Calculated properties

## TaPt₂SSe₅ (space group Cm), neutral Ta vacancy, supercell size: 36 atoms
HISS results
density of states within about 0.4 eV of the Fermi level: 0.147 states/eV per atom

## B20 PtAl, Zn at the Pt position, site fraction 1/16
r²SCAN results
density of states within about 0.4 eV of the Fermi level: 0.125 states/eV per atom

## 2H-AgNiO₂ (space group P6₃/mmc)
PBEsol+DMFT results
largest lasting moment of a d shell in the paramagnet: 1.089 μB
largest instantaneous moment of a d shell: 1.543 μB

## MnCoO₄(110) surface (space group Imma), 4.0 Å thick film
r²SCAN results
remark: doubtful
electron affinity: 5.79 eV

## TaCrAlC (space group P63mc), (10-10) surface, 12.9 Å film
PBEsol results
density of states within about 0.2 eV of the Fermi level: 0.688 states/eV per atom
spin polarisation near the Fermi level: 8.50 %
largest spin moment on one atom: 1.999 μB

## MgZn₂SSe₂(11-20) surface (space group P3m1), 6.0 Å thick film
LDA results
remark: doubtful: it includes the strain energy of another functional's geometry
surface energy: 0.54 J/m2

## Hf₇TiC₈ (space group C2/m), neutral C vacancy (site 3 of 3), supercell size: 32 atoms
r²SCAN results
density of states within about 0.4 eV of the Fermi level: 0.154 states/eV per atom

## Sc₃FeC₄(010) surface (space group Immm), 8.6 Å thick film
HSE06 results
work function: 3.94 eV

## Fe₃Pt₄Ni₅ (space group P-4m2), neutral C interstitial defect, 48-atom simulation cell, with respect to the elemental phases
r²SCAN results
defect formation energy: 1.78 eV

## CrN (space group I4/mmm)
TASK results
theoretical gap between filled and empty levels: 0.000 eV

## ZrRuFeSn (space group F-43m), neutral Fe-on-Sn antisite defect, supercell size: 32 atoms
r2SCAN+rVV10 results
remark: doubtful: the moment doesn't fit the electron count, so bands are partly filled on this k-mesh
net spin moment of the cell: 5.025 μB
largest spin moment on one atom: 3.377 μB

## TaOI₂ (space group C2/m), two-dimensional structure, 1 ML
HISS results
electron affinity: 3.72 eV

## MnS2, sheet
MS-B86bl results
largest spin moment on one atom: 3.032 μB

## SrAgCrTe₃(001) surface (space group P2₁/m), 9.4 Å thick film
r2SCAN+rVV10 results
work function: 5.30 eV

## LiZrPtGa (space group F-43m), (110) surface, 6.7 Å film
HSE12 results
remark: doubtful: it includes the strain energy of another functional's geometry
surface energy: 1.89 J/m2

## K₄I₃Cl (space group Pm-3m)
r²SCAN results
volume: 41.8 Å³/atom